Computed values

| formula | space group | case | method | remark | result |
|---|---|---|---|---|---|
| CuCoZnGa | F-43m | - | MS-PBEl | - | density of electronic states g(E) within roughly 0.2 eV on either side of the Fermi level 0.236 states/eV per atom; mean Fermi speed 8.847 10⁵ m/s; spin polarization near the Fermi level 4.29 %; maximum site-projected spin moment 1.455 μB |
| W₅Fe | P4/mmm | - | TM | - | density of electronic states g(E) within roughly 0.2 eV on either side of the Fermi level 0.529 states/eV per atom; spin polarization near the Fermi level 2.40 %; maximum site-projected spin moment 2.040 μB |
| LaAl₂B₂ | P-3m1 | - | DFT-PBEsol | - | density of electronic states g(E) within roughly 0.2 eV on either side of the Fermi level 0.482 states/eV per atom; orientationally averaged unscreened plasma frequency 4.421 eV; Drude ħω_p (ab-plane component) 4.367 eV; unscreened plasma frequency along c 4.528 eV; directionally averaged resistivity–mean free path product 13.59 10⁻¹⁶ Ω m²; ρλ figure of merit for basal-plane transport 13.68 10⁻¹⁶ Ω m² |
| Sc₃Ni₂Ga | P4/mmm | - | DFT-r2SCAN | - | density of electronic states g(E) within roughly 0.2 eV on either side of the Fermi level 0.611 states/eV per atom; orientationally averaged unscreened plasma frequency 5.020 eV; Drude ħω_p (ab-plane component) 5.368 eV; unscreened plasma frequency along c 4.239 eV; directionally averaged resistivity–mean free path product 10.39 10⁻¹⁶ Ω m²; ρλ figure of merit for basal-plane transport 9.242 10⁻¹⁶ Ω m² |
| HfNbGe₂ | Imm2 | - | r²SCAN+SOC | - | density of electronic states g(E) within roughly 0.2 eV on either side of the Fermi level 0.750 states/eV per atom; mean Fermi speed 2.559 10⁵ m/s |
| LaZnN | P42/mmc | on the lattice of LaNiN | BEEF-vdW | - | density of electronic states g(E) within roughly 0.2 eV on either side of the Fermi level 0.688 states/eV per atom |
| Ca₃In₂Sn | Cmmm | - | DFT-HSE06 | doubtful | density of electronic states g(E) within roughly 0.2 eV on either side of the Fermi level 0.263 states/eV per atom |
| BaAg2Sn2 | I4/mmm | +1.5% biaxial strain in the (100) plane | optB88-vdW | - | density of electronic states g(E) within roughly 0.2 eV on either side of the Fermi level 0.392 states/eV per atom; E_strained − E_unstrained 3.576 meV atom⁻¹; average in-plane normal stress (+ tensile, − compressive) 1.257 GPa |
| MoRu₄Co | R3 | (0001) plane strained biaxially by -0.8% | DFT-PBEsol | - | density of electronic states g(E) within roughly 0.2 eV on either side of the Fermi level 1.186 states/eV per atom; E_strained − E_unstrained 3.287 meV atom⁻¹; average in-plane normal stress (+ tensile, − compressive) -5.161 GPa |
| Sn2Ge5Pb | R3m | - | DFT-r2SCAN | - | density of electronic states g(E) within roughly 0.2 eV on either side of the Fermi level 0.114 states/eV per atom; G_VRH 29.60 GPa; VRH Young's modulus 74.46 GPa; second-order elastic constant C11 91.54 GPa; second-order elastic constant C12 32.37 GPa; second-order elastic constant C13 26.55 GPa |
| TiCoSi | P-62m | - | r²SCAN+rVV10 | doubtful: the average over energy may be far from the value at the Fermi level itself, and can even change the other way | density of electronic states g(E) within roughly 0.2 eV on either side of the Fermi level 0.654 states/eV per atom |
| MgSn₂ | C2/m | fixed InSn₂ cell | r²SCAN+D3(BJ)-ATM | - | density of electronic states g(E) within roughly 0.2 eV on either side of the Fermi level 0.527 states/eV per atom; mean Fermi speed 10.15 10⁵ m/s |
| Zr₃CuAl₃Si₂ | P-62m | - | optB88-vdW | doubtful: the average over energy may be far from the value at the Fermi level itself, and can even change the other way | density of electronic states g(E) within roughly 0.2 eV on either side of the Fermi level 0.372 states/eV per atom |
| Sc₄CuPd₃ | P4/mmm | - | DFT-PBEsol | doubtful | density of electronic states g(E) within roughly 0.2 eV on either side of the Fermi level 0.609 states/eV per atom |
| Zr₃CuZn₂ | P4/mmm | fixed Ti₃CuZn₂ cell | DFT-PBEsol | - | density of electronic states g(E) within roughly 0.2 eV on either side of the Fermi level 0.745 states/eV per atom |
| Ba₂LiO₃ | Immm | - | DFT-PBEsol | - | density of electronic states g(E) within roughly 0.2 eV on either side of the Fermi level 1.401 states/eV per atom; G_VRH 16.67 GPa; VRH Young's modulus 46.33 GPa; Poisson's ratio νH in the Hill approximation 0.390; longitudinal acoustic velocity (polycrystalline average) 4.104 km s⁻¹; transverse elastic wave velocity in the polycrystal 1.743 km s⁻¹ |